PET-OMat-S (machine-learned potential) run on Ga6PNAs3Sb (Pm) finished: B0 = 64 GPa
PET-OMAD-S (machine-learned potential) run on rhombohedral Y4LaSe5 (R-3m) finished: B0 = 78 GPa
SevenNet-l3i5 (machine-learned potential) run on tetragonal TaZrScO6 (P42nm) finished: B0 = 197 GPa
SevenNet-l3i5 (machine-learned potential) run on orthorhombic Sc3GeTe2 (Fddd) finished: B0 = 65 GPa
PET-OMAD-S (machine-learned potential) run on monoclinic Cu5Mg (C2/m) finished: B0 = 117 GPa
DFT (PBEsol) run on orthorhombic Al2IrSc (Cmcm) finished: B0 = 124 GPa
MACE-MPA-0 (machine-learned potential) run on monoclinic ordered BiSbAs1.5P0.5 (Cm) finished: B0 = 37 GPa
PET-OMAD-S (machine-learned potential) run on hexagonal GaAu2Sr (P63/mmc) finished: B0 = 56 GPa
DFT (PBEsol) run on orthorhombic CuSbS (Pnma) finished: B0 = 66 GPa
r2SCAN meta-GGA run on orthorhombic Pt3Ni3Co4 (Cmmm) finished: B0 = 226 GPa
DFT (PBEsol) run on tetragonal Al2Cr (I41/amd) finished: B0 = 118 GPa
r2SCAN meta-GGA run on SrCaPd2P2 (Pmm2) finished: B0 = 84 GPa